Simulation summary

rev-vdW-DF2 run on SiH2Cl2* decomposition to SiH2Cl* + Cl* on the Si termination of C49-TiSi2(021) in the a < c < b cell setting (remark: this method missed its lab check; DFT didn't follow the whole path) finished: Ea from the adsorbed reactant = 0.30 eV, energy of the activated complex relative to the reactant in the gas phase = -0.02 eV
r2SCAN+rVV10//rev-vdW-DF2 run on the reaction cyclo[C(CHCH)CHCHCHCH]* → cyclo[C(CHC)CHCHCHCH]* + H* on Ni(111) (remark: the same calculation in rev-vdW-DF2 missed its lab check) finished: Ea from the adsorbed reactant = 0.62 eV
optB88-vdW//rev-vdW-DF2 run on bond-breaking step CH3OH* → CH2OH* + H* on fluorine-precovered molybdenum (110), 10.7 F nm⁻², 1.12 nm² surface supercell (remark: the same calculation in rev-vdW-DF2 missed its lab check on clean surfaces' barriers; the layer rearranges into a lower form than its reference; the layer has a lower arrangement that the search missed; the barrier may be too high, as the path starts above the reactants' lowest state; counts from the reactant's rearranged layer; the top may be too high, as its layer is in a higher form than the reactant's) finished: Ea from the adsorbed reactant = 1.26 eV
optB88-vdW//rev-vdW-DF2 run on elementary step CHCHCHCHC* → CHCHCHC* + CH* on RhAl(110) with mixed Al/Rh termination (remark: the same calculation in rev-vdW-DF2 missed its lab check) finished: Ea from the adsorbed reactant = 1.54 eV
RPBE//rev-vdW-DF2 run on RuH(PF2)2(PF3)2(a) → RuH(PF2)(PF3)2(a) + PF2(a) on the ruthenium (0001) surface (remark: a bond is so stretched that an adsorbate may be little more than its pieces; the saddle has no imaginary mode on a rigid slab; the path may not begin at the reactant's pose) finished: Ea from the adsorbed reactant = 0.14 eV
r2SCAN+rVV10//rev-vdW-DF2 run on surface reaction Ta(NH3)Br3(ads) → Ta(HBr)(NH2)Br2(ads) on N-terminated ε-TaN(10-11) (remark: the same calculation in rev-vdW-DF2 missed its lab check; only an estimate, as no saddle converged) finished: Ea from the adsorbed reactant = 2.03 eV
r2SCAN+rVV10//rev-vdW-DF2 run on CH3CCHC(CH2)O* → CH3CCHCCH2* + O* on Al/Co-terminated CoAl(110) (remark: the same calculation in rev-vdW-DF2 missed its lab check; the slab's lower magnetic state isn't used) finished: Ea from the adsorbed reactant = 0.66 eV
optB88-vdW//rev-vdW-DF2 run on CH3CHC(ads) → CH2CHC(ads) + H(ads) on HfSi(210) (Si termination, b < c < a setting) (remark: the same calculation in rev-vdW-DF2 missed its lab check) finished: Ea from the adsorbed reactant = 0.64 eV
r2SCAN+rVV10//rev-vdW-DF2 run on elementary step CN* -> C* + N* on the W(110) surface (remark: the same calculation in rev-vdW-DF2 missed its lab check) finished: Ea from the adsorbed reactant = 1.57 eV
RPBE//rev-vdW-DF2 run on the reaction Ir(hfac)(CO)* → Ir(hfac)* + CO* on Ir(211), hfac: hexafluoroacetylacetonate (remark: the top lies below the separated reactants or products) finished: Ea from the adsorbed reactant = -0.01 eV
rev-vdW-DF2 run on splitting of surface-bound SiHOH into surface-bound SiOH and one hydrogen adatom on the molybdenum/silicon-terminated (110) face of tetragonal MoSi2 (remark: this method missed its lab check) finished: Ea from the adsorbed reactant = 0.67 eV
rev-vdW-DF2 run on the reaction SiHF2* → SiF2* + H* on Ni/Si-terminated NiSi(010) (axes b < a < c) (remark: this method missed its lab check) finished: Ea from the adsorbed reactant = 0.25 eV